DFT results

With PBEsol, we obtain for Al on Ag's site next to a vacancy of Ag in Ag (Fm-3m) (in the lowest form on its migration path) (remark: a rival form or path lies close; this method missed its lab check) a lowest eigenvalue of the elastic dipole tensor (positive for lattice expansion) of -5.9 eV, a middle principal value of the elastic dipole tensor P_ij (positive = expands the crystal) of -5.3 eV and a P_1 (elastic dipole principal values ordered P_1 ≥ P_2 ≥ P_3, positive for dilatation of the crystal) of -5.3 eV.